At the DFT-PBEsol level, Se substituting for C (site 1 of 2) in TaNb2CN2 (space group P3m1) (1 in 8) shows a density of states within about 0.4 eV of the Fermi energy of 0.321 states/eV per atom. According to DFT-r2SCAN, the (100) surface of In2AlAsSb2 (space group I-4m2) (8.8 Å film) has a surface energy per unit area of 0.53 J m-2.